r²SCAN ΔSCF predicts that Al(In)-Mo(In) in bixbyite In2O3 [Ia-3] (charge +3, on the In site with 6 O at 2.18 Å and the In site with 6 O at 2.13 to 2.23 Å, atom: Mo with 6 O at 1.82 to 2.18 Å, part of the defect) (remark: such values missed their lab check, which had only other elements) has an initial-state component of the Mo 3d XPS chemical shift, referenced to molybdenum substituting for indium in the +3 charge state of -0.11 eV.